RPA, on RPBE's structures gives the (10-11) surface of MgNi3Rh3P4 (space group P-6m2) (sites: 1) a carbon adsorption energy in the random phase approximation of 2.61 eV.
RPA, on RPBE's structures gives TiMnAs (10-11) (space group P-62m, #189) (sites: 1) a carbon adsorption energy in the random phase approximation of 1.42 eV.